Simulation summary

Calculations on Sc4SbTe4 in C2/m (-3% uniaxial strain along [001], other dimensions held) with PET-MAD-S 1.6 (machine-learned potential) (remark: without LO-TO splitting) yield a highest-frequency Γ mode without LO–TO splitting of 229 cm-1. With DFT (PBEsol), we obtain for Au7 Cu1 in Fm-3m, no. 225 an E<sub>f</sub> of 0.00 eV atom⁻¹.